{"formula": "CoAl6Ge2", "sg": "P-6", "xc": "LDA", "remark": "doubtful: it includes the strain energy of another functional's geometry", "ΔH_f [eV atom⁻¹]": -0.1}
{"formula": "Ca3Lu3As2PS3", "sg": "Cm", "xc": "r2SCAN", "ΔH_f [eV atom⁻¹]": -2.0}
{"formula": "V4GaC2As", "sg": "P-6m2, hexagonal", "xc": "PBEsol", "ΔH_f [eV atom⁻¹]": -0.6}
{"formula": "Au2Ag3", "sg": "R-3m", "xc": "MS-B86bl", "remark": "doubtful: it includes the strain energy of another functional's geometry", "ΔH_f [eV atom⁻¹]": 0.0}
{"formula": "Sc3InGaN5", "sg": "Imm2, orthorhombic", "xc": "rSCAN", "remark": "doubtful: it includes the strain energy of another functional's geometry", "ΔH_f [eV atom⁻¹]": -1.3}
{"formula": "BaNi2Ga5", "sg": "Immm, orthorhombic", "xc": "PBEsol", "ΔH_f [eV atom⁻¹]": -0.5}
{"formula": "AgAlTe2", "sg": "I-42d, tetragonal", "xc": "LDA", "ΔH_f [eV atom⁻¹]": -0.2}
{"formula": "GaNbO4", "sg": "Pnc2, orthorhombic", "xc": "r2SCAN", "ΔH_f [eV atom⁻¹]": -2.6}
{"formula": "FePt9Cu2", "sg": "P4/mmm, tetragonal", "xc": "PBEsol", "ΔH_f [eV atom⁻¹]": -0.1}
{"formula": "Ir3Co4Pt", "sg": "P4mm", "xc": "PBEsol", "ΔH_f [eV atom⁻¹]": 0.1}
{"formula": "Y2OsNiGe4", "sg": "Amm2, orthorhombic", "xc": "PBEsol", "ΔH_f [eV atom⁻¹]": -0.6}
{"formula": "SrIr3Zn2", "sg": "P6/mmm, hexagonal", "xc": "r2SCAN", "ΔH_f [eV atom⁻¹]": -0.3}